{"formula": "w-AlN", "case": "Ge_Al-Ge_Al associate, charge +1, spin 1/2, about Cs symmetry, nucleus: N with 3 Al at 1.90 to 1.91 Å and 1 Ge at 1.94 Å, 1.94 Å from the atom with the most spin, mean of 2 alike", "xc": "DFT-HSE06", "remark": "this charge is never the stable one", "principal ¹⁴N hyperfine value (smallest in size) [MHz]": 33.5, "principal ¹⁴N hyperfine value (middle in size) [MHz]": 33.5, "principal ¹⁴N hyperfine value (largest in size) [MHz]": 42.3, "core-polarization part of the isotropic ¹⁴N hyperfine coupling [MHz]": -2.13}
{"formula": "α-cristobalite SiO2(101) surface with 4.9 single silanol groups per nm²", "case": "Ni atom (in C5H5Ni; bonded to 5 C, and to O of the surface) of the adsorbed product of the step O-H* + NiCp2 → O-Ni(C5H5)* + CpH, adsorption density 0.61 nm⁻²", "xc": "r²SCAN ΔSCF on r²SCAN+rVV10 geometries", "remark": "not checked against measurements; the product may have lower forms; about the mean of a spin-split line; functionals disagree widely; less sure for a transition metal in a compound", "initial-state part of the Ni 2p3/2 shift (relative to Ni bonded to 4 C in gaseous Ni(CO)4) [eV]": -0.75}
{"formula": "HCHO adsorbate on Ir(111) precovered with acetylacetonate (acac) at an areal density of 3.1 nm⁻²", "case": "1.61 nm² cell, acac: acetylacetonate", "xc": "rev-vdW-DF2", "remark": "the layer rearranges into a higher form than its reference, and a lower one may exist; the layer has a lower arrangement that the search missed; the search may have missed a lower arrangement of the layer", "net Bader charge on the adsorbate [e]": -0.55, "work function change on adsorption [eV]": -0.08, "highest harmonic wavenumber of the adsorbate [cm-1]": 2971}
{"formula": "Mn substituting for Co at the coincidence interface of Si-terminated CoSi2(111) with N-terminated wurtzite AlN(000-1)", "case": "one solute atom per 1.10 nm², with AlN strained 0.7% and 0.7% to fit a 9:13 surface-cell match at 13.9° rotation", "xc": "DFT-r2SCAN", "remark": "not checked against measurements; an idealized interface, with no sites tried inside the AlN; the conductor would break within itself first", "free-surface segregation energy from a substitutional site in bulk CoSi2 (negative if bound) (solute on the CoSi2 fracture surface) [eV]": -0.57}
{"formula": "clean h-La2O3(0001) surface", "case": "ordered monolayer of the sulfonic acid C4H10O3S (R-SO3H → RSO3* + H*, R = butyl, H* on a surface anion), molecules packed at 2.99 per nm², 2 to a cell", "xc": "optB88-vdW on rev-vdW-DF2 geometries", "remark": "this kind of calculation missed its lab check; such changes were mostly too negative; includes a rearrangement of the surface", "change in work function on coating (the step in the vacuum level, with no band bending) [eV]": -1.37}
{"formula": "SiH2I2* dissociation to SiH2I* and I* on CH3CH(CH3)O-precovered (4.4 nm⁻²), Si-terminated C54-TiSi2(111)", "case": "cell cross-section 1.36 nm^2", "xc": "harmonic transition-state theory on rev-vdW-DF2", "remark": "this method missed its lab check on clean surfaces' barriers; the surface itself rearranges; the layer rearranges into a lower form than its reference; an adsorbed state may be short-lived; the layer has a lower arrangement that the search missed; counts from the reactant's rearranged layer; the top may be too high, as its layer is in a higher form than the reactant's; the search may have missed a lower arrangement of the layer; getting through the layer probably has a higher barrier; no saddle, and the path may rise further", "log10 of the forward rate constant in s⁻¹ (200 °C)": -1.5, "log10 of the forward rate constant in s⁻¹ (300 °C)": 0.8, "log10 of the forward rate constant in s⁻¹ (400 °C)": 2.4}
{"formula": "the reaction Co(CO)2* → Co(CO)* + CO* on Al/Co-terminated CoAl(110) precovered with 6.6 CO per nm²", "case": "0.91 nm² cell", "xc": "harmonic transition-state theory on r²SCAN+rVV10//rev-vdW-DF2", "remark": "the same calculation in rev-vdW-DF2 missed its lab check on clean surfaces' barriers; the energy of spin polarization is rev-vdW-DF2's; the slab's lower magnetic state isn't used", "log10 of the backward rate constant in s⁻¹ (300 °C, per site at unit coverages)": 5.0}
{"formula": "zircon (ZrSiO4)", "case": "Be_Si center", "xc": "DD-RSH-CAM", "zero phonon line (electron capture at charge -1) [eV]": 5.13, "relaxation energy (electron capture at charge -1) [eV]": 1.69, "mean phonon energy (electron capture at charge -1) [meV]": 65, "lower bound on the Huang Rhys factor (electron capture at charge -1)": 26.1, "classical barrier to nonradiative capture (electron capture at charge -1) [eV]": 1.75, "emission peak if radiative (electron capture at charge -1) [eV]": 3.44}
{"formula": "clean β-Ga2O3(010) slab", "case": "band of the antisymmetric deformation of CH3 bonded to N (4 modes per cell) at the reacting site after the step SiMe3(NMe2) → SiMe3* + NMe2*, supercell cross-section 1.4 nm²", "xc": "DFT-PBEsol", "remark": "such values missed their lab check in r2SCAN+rVV10; the product may have lower forms", "harmonic wavenumber (intensity-weighted mean) [cm-1]": 1430}
{"formula": "InAl3P4", "sg": "No. 215", "case": "C_i center, ordered alloy, elemental reference states for all atomic chemical potentials", "xc": "DFT-HSE06", "remark": "a lower state may be missing; not checked against measurements", "formation energy with Fermi level at valence band top (charge -2) [eV]": 8.53}
{"formula": "amorphous Ga-Zn oxide (Ga:Zn = 1:5)", "case": "Zn atom (bonded to 4 O at 1.94 to 2.03 Å) (the lower in coupling of 2 such), defect-free, quenched sample 7", "xc": "DFT-r2SCAN", "remark": "such values missed their lab check; a learned potential made the glass", "quadrupole coupling C_Q of ⁶⁷Zn [MHz]": 16.0, "field-gradient asymmetry η": 0.20}
{"formula": "HCHO on Si-precovered (15.6 nm⁻²), Si-terminated NiSi2(111)", "case": "cell cross-section 1.15 nm^2", "xc": "rev-vdW-DF2", "remark": "the surface itself rearranges; the layer rearranges into a lower form than its reference", "net Bader charge on the adsorbate [e]": -1.36, "work function change on adsorption [eV]": -0.21, "highest harmonic wavenumber of the adsorbate [cm-1]": 2982}
{"formula": "Zr_1 on Mo(211)", "xc": "r²SCAN+rVV10", "remark": "this method missed its lab check on barriers; the slab's magnetism may be an artefact", "hopping diffusion barrier in the easiest direction [eV]": 0.407, "hopping diffusion barrier in the second easiest direction [eV]": 2.481}
{"formula": "Pd_1 on Ru(10-10)", "xc": "transition-state theory on PBEsol", "remark": "the same calculation in r2SCAN+rVV10 missed its lab check on barriers", "rate per path of hopping in the easiest direction (25 °C) [s⁻¹]": 1.2e+07, "rate per path of hopping in the easiest direction (100 °C) [s⁻¹]": 1.6e+08, "rate per path of hopping in the easiest direction (250 °C) [s⁻¹]": 3.2e+09, "rate per path of hopping in the easiest direction (400 °C) [s⁻¹]": 1.7e+10}
{"formula": "baddeleyite-type HfO2", "case": "Ba_Hf-Ta_Hf associate, charge 0, spin 1/2, about C1 symmetry, nucleus: Hf with 7 O at 2.03 to 2.23 Å, 2.16 Å from the atom with the most spin", "xc": "PBEsol on HSE06 geometries", "remark": "this charge is never the stable one", "net spin on the atom (in its Voronoi cell) [electrons]": -0.005}
{"formula": "the fifth intermediate in the aqueous cleavage of the Si-N bond of Si(NH2)3-N(CH3)SiH3 (a cluster model of SiCN) by HF with H3O⁺", "case": "3 further explicit waters, etchant at 1 mol/L, its parts already together, associative path; at this point: adduct", "xc": "ωB97M-V/SMD//B3LYP-D4", "Si-N Wiberg bond order (bond to the leaving group)": 0.48}
{"formula": "hydroxyl-covered monoclinic ZrO2(-111) with a bridging OH density of 4.5 × 10¹⁴ cm⁻²", "case": "Hf atom (in C16H41HfN4; bonded to 4 N, and to O of the surface) of reacted Hf(NEt2)4 (turned into C16H41HfN4 (with H from the slab, on O)), adsorption density 0.56 nm⁻²", "xc": "r²SCAN ΔSCF on r²SCAN+rVV10 geometries", "remark": "its lab check passed, but had no case like this; its calibration, in a metal, may not carry over; other products may be lower; less sure for a transition metal in a compound", "core-level Hf 4f7/2 binding energy (from the vacuum level of the adsorbate-free surface, calibrated to one measured line) [eV]": 20.07}
{"formula": "diamond-cubic Ge", "sg": "No. 227", "case": "As_Ge-C_Ge associate, N↑ − N↓ equivalent to 0 μB at q = +1 and 1 μB at q = 0", "xc": "HISS", "remark": "the pair isn't bound at some charges", "mass-weighted displacement ΔQ between the charge states (+1/0) [amu^½ Å]": 5.79, "largest displacement of an atom between the charge states (+1/0) [Å]": 0.64}
{"formula": "diffusion of the interstitial C along the coincidence interface of Al3Sc(111) with Ti(0001)", "case": "coincidence lattice with 1:4 surface cells, θ = 0°, ε(Ti) = -1.6%, -1.6%", "xc": "DFT-PBEsol", "remark": "the same calculation in r2SCAN missed its lab check; an idealized interface; the defect probably lies lower away from the interface", "segregation energy from the same defect in bulk Al3Sc (negative if bound) [eV]": -1.40}
{"formula": "ZnInGaO4", "sg": "R3m", "case": "Fe on In's site, ordered model, charge +1, 4 unpaired electrons, no free-carrier scattering, 1e20 defects/cm³, averaged over directions", "xc": "r²SCAN + T-matrix and Boltzmann transport", "remark": "this method missed its lab check on dopants that give free carriers; the defect's scattering is probably a little low; leaves out scattering by the defect's spin or reorientation; the change in the bonds probably reaches beyond the atoms calculated; the real, disordered material conducts heat much less well", "lattice thermal conductivity at 200 K [W/(m K)]": 31.9, "lattice thermal conductivity at 400 K [W/(m K)]": 14.6, "lattice thermal conductivity at 600 K [W/(m K)]": 9.49}
{"formula": "a-InGaZnO (In:Ga:Zn = 1:1:4)", "case": "O atom (of a hydroxyl; neighbours Zn at 2.03 Å (which has 5 O), Zn at 2.06 Å (4 O), In at 2.33 Å (6 O); H at 0.997 Å; 1.0 Å from the defect) at interstitial H (charge +1; as a hydroxyl; nearest metals Zn at 2.4 Å, In at 2.5 Å, Zn at 2.5 Å, In at 2.6 Å and Zn at 2.7 Å)", "xc": "DFT-r2SCAN", "remark": "not checked against measurements; a learned potential made the glass; includes a lasting rearrangement of the glass; without the cell's charged background, about 0.2 eV higher per unit of positive charge; with the core hole its sign may differ", "initial-state O 1s binding-energy shift (relative to its element's mean in the defect-free film) [eV]": 0.12, "initial-state O 1s binding-energy shift (relative to the same atom without the defect) [eV]": 0.78}
{"formula": "the reaction ZrCpCl3* → ZrCpCl2* + Cl* on Al-terminated D023-ZrAl3(110)", "xc": "harmonic transition-state theory on rev-vdW-DF2", "remark": "this method missed its lab check on barriers", "log10 of the forward rate constant in s⁻¹ (200 °C)": 11.6, "log10 of the forward rate constant in s⁻¹ (300 °C)": 11.8, "log10 of the forward rate constant in s⁻¹ (400 °C)": 11.9, "log10 of the backward rate constant in s⁻¹ (300 °C, per site at unit coverages)": 7.1, "log10 of the reaction probability per collision from the gas (300 °C)": 0.0}
{"formula": "amorphous ternary oxide containing indium and zinc in a mole ratio of 5 to 1", "case": "O atom (bonded to 3 In and 1 Zn; 3.68 Å from the defect) at interstitial H (charge -1; as a hydroxyl; nearest metals In at 2.6 Å, In at 3.0 Å, In at 3.0 Å, In at 3.3 Å and In at 3.3 Å)", "xc": "DFT-r2SCAN", "remark": "not checked against measurements; a learned potential made the glass; the structure isn't a minimum in HSE06; it may ionize in a larger cell; metals trap two of the electrons, and in HSE06 such forms are almost never as stable as charge +1; includes a lasting rearrangement of the glass; without the cell's charged background, about 0.2 eV higher per unit of positive charge; with the core hole its sign may differ", "initial-state O 1s binding-energy shift (relative to its element's mean in the defect-free film) [eV]": 0.14, "initial-state O 1s binding-energy shift (relative to the same atom without the defect) [eV]": -0.06}
{"formula": "unpassivated InAs(110) surface", "case": "etch step ClF3(g) → ClF2 (on 1 As and 1 In) + F (on 1 In) (ClF3 breaking its Cl-F bond), supercell cross-section 1.57 nm²", "xc": "r²SCAN+rVV10", "remark": "its k-points omit Γ, so the gap may be too wide", "highest occupied level of the slab (before the step, relative to vacuum) [eV]": -5.40, "lowest unoccupied level of the slab (before the step, relative to vacuum) [eV]": -3.72}
{"formula": "P", "sg": "No. 64", "case": "black phosphorus structure, a < c < b, shear on (010) along [101], other stresses relaxed", "xc": "r²SCAN+rVV10", "volume change (at 1.4% shear strain) [%]": 0.0, "volume change (at 3.5% shear strain) [%]": 0.1, "volume change (at 7% shear strain) [%]": 0.5, "volume change (at 10.5% shear strain) [%]": 1.0, "volume change (at 12.2% shear strain) [%]": 1.3, "volume change (at 14% shear strain) [%]": 1.7}
{"formula": "regular Hf atom (as a self-trapping site) near the interface of amorphous HfO2 on amorphous InGaZn4O7", "case": "d = 0.6 Å from interface 1 into a-HfO2, local coordination 5 × O", "xc": "TASK", "remark": "one site in one model; shallow levels aren't counted", "stable charge across the gap of amorphous InGaZn4O7 [e]": 0.00}
{"formula": "a-InGaZnO (In:Ga:Zn = 1:2:1)", "case": "O atom (bonded to 1 In and 2 Zn; 2.15 Å from the defect) at interstitial H (charge +1; as a hydroxyl; nearest metals Ga at 2.5 Å, In at 2.7 Å, In at 3.0 Å, Zn at 3.0 Å and Ga at 3.1 Å)", "xc": "HSE06 on r²SCAN geometries", "remark": "such values missed their lab check; a learned potential made the glass", "quadrupole coupling C_Q of ¹⁷O [MHz]": 4.96}
{"formula": "thermal ALD of WSi2 on Si-terminated tetragonal WSi2(112) using W(C6H6)2, SiHCl3 and H2 in sequence", "case": "doses: 10 Pa for 2 s then 100 Pa for 10 s then 100 Pa for 10 s, with 5 s purges", "xc": "a mean-field microkinetic model on RPBE//rev-vdW-DF2 (worse than guessing on published processes)", "remark": "this model missed its lab check; the model has no sink for the precursor's carbon, so any that stays limits growth; some by-products' volatility is assumed; no growth of WSi2; that may be false, as this functional puts deposition too far uphill", "net W growth per cycle (400 °C) [atoms/nm²]": 0.0065}
{"formula": "aqueous Al-N scission with HCl as the etching species (AlCl2(H2O)-NHAl(OH)2(H2O) cluster for AlN)", "case": "reactants plus 3 explicit H2O, preformed etchant complex conc. 1 M, incoming group attaches to the metal first", "xc": "PBE0-D3(BJ)/SMD//B3LYP-D4", "remark": "this method missed its lab check; the change with temperature is unreliable; a structure keeps a stray imaginary mode; the metal has fewer neighbors than in many solids, so may react far more easily than its film; the metal may hold too few waters; ωB97M-V's barriers on metals are below measured ones; forms with a further bridge, which can be much lower, were left out", "log10 of the Eyring rate per bond in s⁻¹ (80 °C, 1 mol/L of preassociated etchant)": 0.8}
{"formula": "amorphous ternary oxide containing gallium and zinc in a mole ratio of 1 to 1", "case": "O atom (bonded to 2 Ga and 2 Zn; to 2 Ga and 1 Zn without the defect; 3.05 Å from the defect) at an O vacancy holding one H (charge +1; as H on metal; the missing O was bonded to 2 Ga and 1 Zn; nearest metals Ga at 1.6 Å, Ga at 2.0 Å, Zn at 2.5 Å, Zn at 3.1 Å and Zn at 3.3 Å)", "xc": "LAK on r²SCAN geometries", "remark": "such values missed their lab check; a learned potential made the glass", "quadrupole coupling C_Q of ¹⁷O [MHz]": 3.05}
{"formula": "CrO2Cl2 + NH3 → Cr(NH2O)(OH)Cl2 addition transition state in the gas phase", "case": "triplet PES, step 2/2", "xc": "ωB97X-D3(BJ)", "magnitude of the imaginary frequency [cm-1]": 1179, "total Hirshfeld charge on the first reactant's atoms [e]": -0.46, "net spin population on the first reactant's atoms": 1.96}
{"formula": "beta-Si3N4", "sg": "P63/m", "case": "B on Si's site next to C on N's site, on the N site with 3 Si neighbours at a mean 1.73 Å, net spin 1 μB at charge +1 and 0 μB at charge 0", "xc": "DFT-HSE06", "remark": "other motions may carry the capture; from an extrapolated curve; such barriers missed their lab check, and real ones can be far lower", "Marcus capture barrier (electron capture at charge +1) [eV]": 1.24}